Calculated properties

Crystal & Symmetry & System & Theory & Remark & Formation enthalpy [eV] \\
\hline
Sc2Zn2O5 & R3m & neutral O vacancy (site 5 of 5), 36-atom supercell, elemental reference states & r2SCAN & - & 5.53 \\
CaZn2Al2 & I4/mmm & neutral Ca on the Al site, 25-atom supercell, elemental reference states & r2SCAN & - & 1.61 \\
Pb3CdSn3Te7 & P1 & neutral Pb on the Te site (site 4 of 7), 28-atom supercell, elemental reference states & r2SCAN+rVV10+SOC & doubtful: it includes the strain energy of another functional's geometry & 1.60 \\
BaTi4O6 & P4/mmm & neutral Ti vacancy (4-fold site), 33-atom cell, from the pure elements & r2SCAN & - & 2.89 \\